transition-state theory on r²SCAN+rVV10 gives a single Au adatom on Al(111) under 3% of biaxial compression (remark: not checked against measurements; only a scale, as the barrier is under 3 kT) a jump rate per path along the easiest diffusion direction at 250 °C of 8.2e+10 s⁻¹ and a jump rate per path along the easiest diffusion direction at 400 °C of 1.5e+11 s⁻¹.